Calculated properties

Calculations on N4Zr3 (I-43d) with SevenNet-0+D3(BJ) (machine-learned potential) yield an average volume per atom of 16.2 Å³ per atom.
Calculations on a 2D sheet of MgO2Sn (-1% biaxial strain in its plane) with r2SCAN yield an average nearest-neighbor distance ⟨dNN⟩ of 2.003 angstrom, a separation of the outermost nuclei along the surface normal of 6.865 angstrom and a minimum first-shell distance around O of 1.938 angstrom.
With PET-OMat-S (machine-learned potential), we obtain for Zn5S3Te2 (I-4m2) an E_form of -0.63 eV per atom.
Calculations on Ge3S2Se (I4/mmm) with PET-OMat-S (machine-learned potential) yield an E_form of -0.19 eV per atom.
Calculations on MoSi8TiZr2 (P2) with PBE (remark: doubtful: it includes the strain energy of another functional's geometry) yield an E_form of -0.50 eV per atom.
Calculations on CdZn5S6 (P3m1) with PBE+D3(BJ) yield an average volume per atom of 20.1 Å³ per atom.
Calculations on CaI6Pb2 (P3m1) with PBEsol+D3 yield a calculated minimum direct band gap of 2.308 eV.
With MACE-MPA-0 (machine-learned potential), we obtain for ordered Ga0.5Al0.5As0.25Sb0.75 (R3m) (-1% biaxial strain in the (0001) plane) an average volume per atom of 28.0 Å³ per atom.
With PBE, we obtain for GaAlAsSb (P3m1) (+1.6% biaxial strain in the (0001) plane) a unit-cell edge length a of 4.278 angstrom, a lattice constant c of 6.908 angstrom, a crystallographic density Dx of 4.450 g/cm^3, an average nearest-neighbor distance ⟨dNN⟩ of 2.562 angstrom, a minimum first-shell distance around Al of 2.574 angstrom and a maximum distance from Al to its first-shell neighbors of 2.706 angstrom.
With r2SCAN, we obtain for defect chalcopyrite Ga2S4Zn (I-4) (-1% biaxial strain in the (001) plane) a unit-cell edge length a of 5.254 angstrom, a lattice constant c of 10.49 angstrom, a crystallographic density Dx of 3.821 g/cm^3, an average nearest-neighbor distance ⟨dNN⟩ of 2.290 angstrom, a minimum first-shell distance around Ga of 2.283 angstrom and a maximum distance from Ga to its first-shell neighbors of 2.283 angstrom. Experiment gives unstrained Ga2S4Zn (I-4) a = 5.27, c = 10.4 Å. Experiment gives unstrained Ga2S4Zn (thiogallate, I-4) a density of 3.8 g/cm³.
Calculations on ordered Cd0.5Hg0.5S (R3m) with PBE+D3(BJ) (remark: doubtful: the gap is so narrow that the bands may be crossed or inverted) yield a calculated bandgap energy of 0.13 eV.
Calculations on ordered ScIn0.5Ga0.5O3 (P-3m1) (-1.6% biaxial strain in the (0001) plane) with PBEsol yield a hole eff. mass (directional harmonic avg.) of 0.766 m_0, an energy difference ΔE with respect to the unstrained lattice of 8.367 meV/atom and a mean in-plane stress (negative in compression) of -7.018 GPa.